1. Pt₃SeS₅ (No. 146): DFT-LDA (remark: doubtful: it includes the strain energy of another functional's geometry) heat of formation -0.51 eV/atom
2. niobium nitride, (101̄0) thin film, ~8 Å thick, outermost Nb replaced by Ta: DFT-LDA density of states within about 0.2 eV of the Fermi energy 0.479 states/eV per atom
3. tin disulfide(001) slab (No. 227), 10.3 Å thick film: DFT (PBE) theoretical Eg 0.93 eV [experiment: bulk SnS2 (hexagonal, P-3m1): band gap 2.22 eV (300 K)]
4. hexagonal lanthanum chloride (No. 176): DFT (PBE) (remark: doubtful: it includes the strain energy of another functional's geometry) heat of formation -2.47 eV/atom [experiment: formation enthalpy -1073 kJ/mol]